| Formula | Symmetry | System | Functional | Remark | Result |
|---|---|---|---|---|---|
| Na2ThF6 | P-62m | neutral Th-on-Na antisite, 27-atom cell, from the pure elements | DFT (r2SCAN) | - | formation energy E_f 3.47 eV |
| MgZnO2 | #123 | neutral Va_Zn, 32-atom simulation cell, with respect to the elemental phases | DFT (LDA) | doubtful: it includes the strain energy of another functional's geometry | formation energy E_f 3.90 eV |
| CoNi2Si6 | #71 | Sb_Si (next to 2 Co and 2 Ni), substituted fraction x = 1/24 | DFT-PBEsol | - | a-axis length 3.816 angstrom; lattice parameter b 5.384 angstrom; cell length c 11.45 angstrom; average bond length at the dopant site (4 nearest neighbors) 2.431 angstrom; relative change in mean atomic volume 2.712 % |
| TaV2Mn3Sn2 | #38 | - | PET-OMat-S (machine-learned potential) | - | G_H 56.00 GPa; E_VRH 141.4 GPa; highest zone-center phonon frequency of the computed cell 275.0 cm-1; ΔH_mix relative to V3Mn3Sn2 (P-6m2) and Ta3Mn3Sn2 (P-6m2) 1.722 meV atom⁻¹; ν_VRH 0.262; longitudinal sound velocity v_l (polycrystalline) 4.360 km/s |